Simulation summary

| formula | case | method | remark | solute segregation energy, referenced to a substitutional site in bulk CoSi2 (negative values favour segregation) [eV] |
|---|---|---|---|---|
| P substituting for Si at the symmetric Σ3 [1-10] tilt grain boundary with (112) boundary plane in fluorite CoSi2 | solute replacing Si at 1.2 Å from the GB plane, coverage of 1 atom per 1.04 nm² | r2SCAN meta-GGA | not checked against measurements | -0.02 |